[r2SCAN+rVV10] AlAs4LiSn2 (space group I-4): magnetic moment = 0.00 μB/atom
[r²SCAN] F2MgO2Sr2 (space group I4/mmm): magnetic moment = 0.00 μB/atom
[rev-vdW-DF2] PbS (space group Cmcm): magnetic moment = 0.00 μB/atom
[optB86b-vdW] Tl3BO3 (space group P63/m): magnetic moment = 0.00 μB/atom
[r2SCAN+rVV10] Ta2BSe2 (space group R-3m): magnetic moment = 0.00 μB/atom
[r²SCAN] MoRh2Al2Ge3 (space group P-1): magnetic moment = 0.00 μB/atom
[r²SCAN] Ni2H (space group R3m): magnetic moment = 0.00 μB/atom
[r²SCAN] O6PScSi (space group P1): magnetic moment = 0.00 μB/atom
[r2SCAN+rVV10] CsIn2Sb3Zn (space group P4_2/mmc): magnetic moment = 0.00 μB/atom
[r2SCAN+rVV10] In2IBr (space group Amm2): magnetic moment = 0.00 μB/atom
[PBE] Al4SiTe4 (space group I-4): magnetic moment = 0.00 μB/atom
[r2SCAN+rVV10] CuLiRhSb (space group F-43m): magnetic moment = 0.00 μB/atom
[HSE06] Sr4Cu3In2P5 (space group P-6m2): magnetic moment = 0.00 μB/atom
[HSE06] strontium indate (space group Fd-3m): magnetic moment = 0.00 μB/atom
[r2SCAN+rVV10] KMgBr2Cl (space group Cmcm): magnetic moment = 0.00 μB/atom
[PBEsol] Cu2ZnGa (space group Fm-3m): magnetic moment = 0.00 μB/atom
[r2SCAN+rVV10] As3Br2LiO4 (space group Pc): magnetic moment = 0.00 μB/atom
[r²SCAN] N4NbZr3 (space group R-3m): magnetic moment = 0.00 μB/atom
[r²SCAN] BBaH5S (space group Cm): magnetic moment = 0.00 μB/atom
[r2SCAN+rVV10] Ti2O4·3H2O (space group C2): magnetic moment = 0.00 μB/atom
[r²SCAN] SrGa2Se4 (space group Cccm): magnetic moment = 0.00 μB/atom
[r²SCAN] lithium tetrahydroberyllate (space group Fd-3m): magnetic moment = 0.00 μB/atom
[PBEsol] MgPdSr (space group P4/nmm): magnetic moment = 0.00 μB/atom
[PBEsol] Os3ReYb2 (space group P6_3/mmc): magnetic moment = 0.00 μB/atom